Simulation summary

RPBE gives marcasite-type CuSe₂ (pH: 0) an O adsorption potential (RPBE) of 1.11 V, an electrosorption valency of O (RPBE) of -1.8, an electrode potential for OH adsorption calculated with RPBE of 1.34 V and an electrosorption valency of OH (RPBE) of -1.1.